Computed values

anatase TiO2(001) hydroxylated to 4.7 terminal OH groups/nm², surface O atom (bonded to 2 Ti, and to Si of the adsorbate; 1.1 Å below the adsorbate-free surface's top heavy atom) beside intact adsorbed trisilylamine, coverage = 0.78/nm2 by r²SCAN+rVV10 (remark: the real surface's full reconstruction is left out) => shortest bond length O-Ti 1.95 Å, longest bond length O-Ti 2.04 Å, bond length O-Si (to the adsorbate) 1.68 Å